First-principles data

Task: estimate the r2SCAN+rVV10 result for a free-standing (101) film of 8 cation layers cut from polar orthorhombic (Pca21) Hf0.5Zr0.5O2 (polar axis c, Hf and Zr in alternate planes, with 3 HCl taken up on each face per 37 Å² cell) (remark: not checked against measurements; it may have no barrier to the lower form; sensitive to the arrangement of H; only metastable; the k-mesh can miss a band edge).
Answer: ionization potential of the positively poled surface 7.06 eV, ionization energy of the negative polar surface 7.56 eV, EA of the positively polarized surface 4.32 eV, electron affinity of the negative polar surface 4.81 eV and calculated energy gap (counting any surface states) 2.75 eV

Q: What does one-shot HSE06 on r2SCAN+rVV10 orbitals and geometries give for a freestanding ZrO2 membrane with (101) faces and 8 cation layers, derived from the polar oIII polymorph (Pca2_1) (polar axis c, 1×2 cell, with 3 × (F⁻ added on the positive face and O replaced by F on the negative face) per 74 Å² cell) (remark: not checked against measurements; the k-mesh can miss a band edge)?
A: The ionization energy of the negative polar surface is 7.90 eV, the EA of the positively polarized surface is 3.05 eV and the electron affinity of the negative polar surface is 2.91 eV.